First-principles data

Co2Sb2O5 (C2/c) / r²SCAN+U+rVV10 / formation energy -1.28 eV/atom
AlRhZrO$_5$ (Pc) / DFT-r2SCAN / formation energy -2.67 eV/atom
Ga$_2$TiO$_2$ (C222$_1$) / DFT-r2SCAN / formation energy -1.82 eV/atom
ScNi$_4$S$_2$ (P4$_2$/mnm) / DFT-r2SCAN / formation energy -0.65 eV/atom
Ni$_2$Pd$_6$Te (C2/m) / DFT-r2SCAN / formation energy -0.08 eV/atom
TiSi$_2$O$_5$ (P1) / r²SCAN+U / formation energy -2.96 eV/atom
Li3B4O6N (Cc) / DFT-r2SCAN / formation energy -2.28 eV/atom
SrFe6Sb (P-6m2) / DFT-r2SCAN / formation energy 0.30 eV/atom
Ag$_2$FeSbC$_2$O$_4$F$_{12}$ (Cm) / r²SCAN+rVV10 / formation energy -1.87 eV/atom
SrCoF6 (R-3) / DFT-r2SCAN / formation energy -2.79 eV/atom
NbCoOs (Imma) / DFT-r2SCAN / formation energy -0.12 eV/atom
Ti2Nb7S14 (Cmcm) / DFT-r2SCAN / formation energy -1.44 eV/atom
Tc4GeAs3 (R3), no spin / DFT-r2SCAN / formation energy -0.18 eV/atom
SrLaGaReO$_6$ (R3) / DFT-HSE06 / formation energy -2.45 eV/atom
Cu$_3$VO$_5$ (P$\bar{1}$) / r²SCAN+U / formation energy -1.34 eV/atom
TiCr2In (P4/nmm) / DFT-r2SCAN / formation energy 0.00 eV/atom